Calculated properties

- AgGeSeS2 [#12], 2D sheet, number of layers: 2: LDA cleavage energy 0.27 J/m2
- HfTiSSe3 [Pm], sheet, 1 layer: rVV10 cleavage energy 0.41 J/m2
- MoSSe [#160], 2D sheet, number of layers: 4: HSE06+D3 cleavage energy 0.37 J/m2
- Ga2SeS [R3m], sheet, 1 layer: MACE-MPA-0+D3(BJ) (machine-learned potential) cleavage energy 0.32 J/m2
- PtSn2S6 [#12], 2D sheet, 1 monolayer: rev-vdW-DF2 cleavage energy 0.30 J/m2
- CdI2-type VBr2 [P-3m1], sheet, 2 layers: PET-OMat-S+D3(BJ) (machine-learned potential) (remark: not the ground state) cleavage energy 0.29 J/m2
- VTe2H [#160], 2D sheet, number of layers: 2: PET-OMat-S+D3(BJ) (machine-learned potential) cleavage energy 0.63 J/m2
- Pb2SBr2 [Cmcm], sheet, 1 layer: rev-vdW-DF2 cleavage energy 0.42 J/m2